Calculated properties

[r2SCAN meta-GGA] Ta2AlC (space group P63/mmc), N migration by the interstitial mechanism (remark: not checked against measurements): migration barrier for diffusion within the (001) plane (without zero-point energy) = 2.78 eV, migration barrier for diffusion within the (001) plane (with zero-point energy) = 2.75 eV
[r2SCAN meta-GGA] titanium silicon carbide (Ti₃SiC₂) (space group P6₃/mmc, No. 194), hydrogen diffusing interstitially (remark: not checked against measurements): migration barrier for diffusion within the (001) plane (without zero-point energy) = 0.39 eV, migration barrier for diffusion within the (001) plane (with zero-point energy) = 0.39 eV
[r2SCAN meta-GGA] titanium aluminum carbide (Ti₂AlC) (space group P6₃/mmc, No. 194), fluorine diffusing interstitially (remark: not checked against measurements): migration barrier for diffusion within the (001) plane (without zero-point energy) = 0.94 eV, migration barrier for diffusion within the (001) plane (with zero-point energy) = 0.94 eV